Calculated properties

With rev-vdW-DF2, we obtain for NH3 adsorbed on Ru(10-15) precovered with 8.9 O per nm² (1.35 nm² cell) (remark: the layer rearranges into a higher form than its reference, and a lower one may exist; the search may have missed a lower arrangement of the layer) a net Bader charge on the adsorbate of 0.23 e, a work function change on adsorption of -0.23 eV and a highest harmonic wavenumber of the adsorbate of 3358 cm-1.